Calculated properties

AsLa2Se(110) [P4/mmm], 6.1 Å thick layer; r2SCAN meta-GGA; workfunction: 2.6 eV
B2 AlIr [Pm-3m], Pt_Al defect, 1 out of 16; r2SCAN meta-GGA; electronic density of states near the Fermi level (within about 0.4 eV): 0.240 states/eV per atom
CaTl2I4 [C2/m], (100) surface, 19.6 Å film; TM (remark: doubtful: the cells may differ in a second way, such as a distortion that only some of them made, so their differences needn't come from the stated change); valence band maximum below the vacuum level: 5.9 eV
CaN2Ti [Pmmn]; r2SCAN meta-GGA; E_form: -1.6 eV atom⁻¹
VCdI4 [C2/m], sheet, 1 layer; rVV10; calculated energy band gap: 0.4 eV
BeCd2SeTe2 [Imm2], (100) surface, 8.4 Å film; HSE06 hybrid DFT; valence band maximum below the vacuum level: 5.7 eV
BaRhIrSn2 [P4/nmm], neutral Sn-on-Rh antisite, 30-atom cell; optB88-vdW; electronic density of states near the Fermi level (within about 0.4 eV): 0.640 states/eV per atom
K2TeCl4I2 [I4/mmm]; mBJ; lowest photon energy hν with α ≥ 10 μm⁻¹: 2.499 eV; spectral reflectance at 589 nm: 17.74 %; 589 nm refractive index: 2.456; k at 589 nm: 0.000; 193 nm refractive index: 0.426; k at 193 nm: 0.646
wolframite-type scandium niobate, Pb_Sc defect, 1 out of 4; r2SCAN meta-GGA; substitutional energy: 8.0 eV
ScAgSe2 [P212121], (001) surface, 13.1 Å film; HSE12s (remark: doubtful: it includes the strain energy of another functional's geometry); surface energy: 0.4 J m⁻²
CdHg2SeTe2(100) [Imm2], 9.0 Å thick layer; DFT (PBEsol); E_vac − E_CBM: 4.4 eV
Tl4InBr5 [I4/m], (100) surface, 20.7 Å film; vdW-DF3-opt1; E_vac − E_CBM: 3.3 eV
Na2Se3Zr [C2/m]; RS-DDH; calculated largest energy gap near the Fermi level: 2.213 eV; calculated E_LUMO − E_HOMO: 2.213 eV
Ag2Au3CuI8 [C2]; r2SCAN meta-GGA; calculated energy band gap: 0.0 eV
Cd2Mg2S3Te [R3m]; MACE-MPA-0 (machine-learned potential); volume per atom: 28 A^3/atom
CaCu4P2 [R-3m], Co_Cu defect (6-fold site), 1 out of 16; r²SCAN+rVV10; electronic density of states near the Fermi level (within about 0.4 eV): 0.275 states/eV per atom
BiAs3S6 [P21/m]; HSE06+D3(BJ); calculated largest energy gap near the Fermi level: 1.403 eV; calculated E_LUMO − E_HOMO: 1.403 eV
Tl2CdMnF6 [Fm-3m]; vdW-DF-cx; maximum atom-resolved spin moment: 4.525 μ_B
Cd2MgSSe2(010) [Imm2], 12.6 Å thick layer; HLE17; E_vac − E_CBM: 5.0 eV
As2BiSb3Y6 [P-1], Bi_Sb (q = 0) defect (site 1 of 2), 36-atom supercell; DFT-LDA; electronic density of states near the Fermi level (within about 0.4 eV): 0.159 states/eV per atom
Ga6HfZr [P4/mmm], Sn_Ga defect (next to 8 Ga and 4 Hf), 1 out of 24; BLYP; electronic density of states near the Fermi level (within about 0.4 eV): 0.441 states/eV per atom
copper indium telluride (CuInTe2) [I-42d], Si_Cu defect, 1 out of 8; r2SCAN meta-GGA; unit-cell edge length a: 6.294 Å; lattice parameter c: 12.65 Å; average nearest-neighbor distance at the 4-coordinate dopant site: 2.848 Å; volume change per atom: 3.271 %
Al2In5N2P5 [Imm2], P_N (q = 0) defect (next to 2 Al and 2 In), 28-atom cell, μ_i = μ_i(pure element); HSE06 hybrid DFT (remark: doubtful: it includes the strain energy of another functional's geometry); defect formation enthalpy ΔH_f: -1.0 eV
Al4As3P [I-42m], Al_P (q = 0) defect, 64-atom cell, μ_i = μ_i(pure element); DFT-LDA (remark: doubtful: it includes the strain energy of another functional's geometry); defect formation enthalpy ΔH_f: 4.2 eV
FeMo3S4 [P-1]; HSE06 hybrid DFT; calculated energy band gap: 1.0 eV
AlBiCa2O6 [P2_1/c]; DFT (PBEsol) (remark: doubtful); hole effective mass m_h* harmonically averaged over directions: 3.228 m_0
neptunium dodecaboride (NpB12) [Fm-3m], (001) surface plane, 11.1 Å thick layer; HSE06 hybrid DFT; workfunction: 5.0 eV
A15 Cr3Rh [Pm-3n], Lu_Rh defect, 25% Lu-doped; DFT-LDA; electronic density of states near the Fermi level (within about 0.4 eV): 1.222 states/eV per atom
AlCu3Te4 [I-42m]; r2SCAN meta-GGA; E_form: -0.3 eV atom⁻¹
copper indium sulfide (CuInS2) [Pnma], (110) surface plane, 9.2 Å thick layer; HSE06 hybrid DFT; E_vac − E_CBM: 4.5 eV; vs expt.: CuInS2 (chalcopyrite, I-42d): electron affinity = 4.04 eV
AlAu4Y5(110) [P4/mmm], 5.0 Å thick layer; DFT-LDA (remark: doubtful); electronic density of states near the Fermi level (within about 0.2 eV): 1.055 states/eV per atom
AgCl2F4FrSn [C2]; HSE06 hybrid DFT; mean nearest-neighbor distance d_NN(Cl): 2.445 Å